Calculations on LiB₃N [P3̄m1, No. 164] with r²SCAN yield a net magnetic moment μ of 0.00 μ_B/atom.

With r²SCAN, we obtain for Ir₂Ca [P6₃/mmc, No. 194] an E_form of -0.55 eV atom⁻¹.